Q: What does RPBE give for an O vacancy near the interface of SiO2 on Si0.75Ge0.25(001) strained to Si (5.7 Å into the amorphous SiO2 from interface 1, total charge 0, reaction: Si-Si + a free H atom → Si• + H-Si, or a bridge of H) (remark: one path at one site in one model; not checked against measurements)?
A: The backward barrier is 1.13 eV.

Q: What does RPBE give for a Si dangling bond (backed by one Ge, one O and one Si) near the interface of SiO2 on Si0.5Ge0.5(001) strained to Si (0.7 Å into the Si0.5Ge0.5 from interface 2, total charge 0, reaction: Si• + H2O → Si-OH + H) (remark: one path at one site in one model; the released atom ends up bonded, not free; the bonds that change differ from those named; only one step of a longer route, starting from an intermediate; not checked against measurements)?
A: The backward barrier is 0.76 eV.

Q: What does RPBE//r²SCAN+rVV10 give for the etch step COF2(g) → COF (on 1 Ga and 1 O) + F (on 2 Zn), with the surface's O-Ga and In-O formed (COF2 breaking its C-F bond) on unpassivated surface of amorphous InGaZnO4 (supercell cross-section 1.16 nm²) (remark: not checked against measurements; a higher saddle may lie on the way; one patch of a glass that a learned potential made; the path starts from an adduct; the saddle covers only a later part of the step; the saddle covers only part of the step)?
A: The backward barrier is 1.08 eV.

Q: What does rev-vdW-DF2//r²SCAN+rVV10 give for the etch step (*Ge)GeH3 + *Ge-H → *Ge + *Ge + GeH4(g) (GeH4 leaving, with a neighbour's H; once the site has reacted with 2 H2) on hydrogen-terminated germanium (111) with one Ge-H bond per top-layer atom (supercell cross-section 1.25 nm²) (remark: r2SCAN+rVV10 missed its lab check on barriers; may include the relief of strain in an etched pit)?
A: The reverse barrier from the adsorbed products is 0.55 eV.

Task: estimate the ωB97M-V//r²SCAN+rVV10 result for the ligand transfer O* + PF5 → O-PF4* + F*, which hands F to a top Si atom (originally bonded to 4 O) on a-SiO2 carrying 1.4 free OH nm⁻² (1.45 nm^2 surface supercell) (remark: not checked against measurements; one patch of a glass that a learned potential made; other bonds change too; the site is in a strained three-membered ring; the surface is metastable, as it has a lower form).
Answer: barrier height for the reverse reaction 1.93 eV

Task: estimate the RPBE//r²SCAN+rVV10 result for the etch step (*N)2(*NH)Ti(NH2) + HF(g) + H2O(g) → (*N)2(*NH)TiF + H2O(g) + NH3(g) (HF replacing NH2, with H2O as the proton's relay; Ti in place of the reacting Si atom) on (0001) face of beta-Si3N4 carrying 6.0 NH2 and 6.0 NH groups per square nanometer (supercell cross-section 1.50 nm²) (remark: r2SCAN+rVV10 missed its lab check on barriers; a higher saddle may lie on the way).
Answer: reverse barrier from the adsorbed products 0.92 eV and maximum energy increase from any state to any later state along the reaction path, counting desorption 0.27 eV

Q: What does HSE06-D3(BJ)//r²SCAN+rVV10 give for the etch step *In + *OH + HF(g) + HF(g) → *In-F + HF(g) + H2O(g) (HF turning OH into H2O, with a second HF as the proton's relay) on hydroxylated c-In2O3(111) (bixbyite) with 3.4 bridging OH per nm² (supercell cross-section 1.78 nm²) (remark: not checked against measurements; a barrierless path may exist; a higher saddle may lie on the way; the saddle covers only a later part of the step; the saddle covers only part of the step; the saddle may be that of another motion)?
A: The reverse barrier from the adsorbed products is 0.07 eV.

Q: What does r²SCAN+rVV10 give for a Ge dangling bond backed by two Ge atoms and one Si atom near the interface of SiO2 on Si0.25Ge0.75(001) at its own lattice constant (0.5 Å into the Si0.25Ge0.75 from interface 2, total charge 0, reaction: Ge• + H2O → Ge-OH + H) (remark: one path at one site in one model; the released atom ends up bonded, not free; an end point may not be fully relaxed; more than one step, with one saddle converged; the path dips below its end; not checked against measurements)?
A: The backward barrier is 0.26 eV.